Computed values

Sr₂CaMoO₆ (#59) by r²SCAN -> d_NN(Mo–O) 1.86 Å, d_NN(Ca–O) 2.23 Å, d_NN(Sr–O) 2.56 Å
HfNb₂Te₆ (#12) by r²SCAN+rVV10 -> d_NN(Nb–Te) 2.72 Å, d_NN(Hf–Te) 2.87 Å
BiZr2O2 (I4/mmm) by r²SCAN -> d_NN(Zr–O) 2.19 Å, d_NN(Bi–Zr) 3.19 Å
Ca₂MgI₆ (#162) by r²SCAN+rVV10 -> d_NN(Mg–I) 2.96 Å, d_NN(Ca–I) 3.12 Å
δ-niobium nitride by r²SCAN -> d_NN(Nb–N) 2.21 Å
AgBiP2S6 (P-1) by r²SCAN+rVV10 -> d_NN(P–S) 2.00 Å, d_NN(Ag–S) 2.55 Å, d_NN(Bi–S) 2.80 Å
ceria (CeO2) (Fm-3m) by r²SCAN -> d_NN(Ce–O) 2.35 Å
TaMo₂O₆ (#102) by r²SCAN+U -> d_NN(Ta–O) 1.97 Å, d_NN(Mo–O) 2.01 Å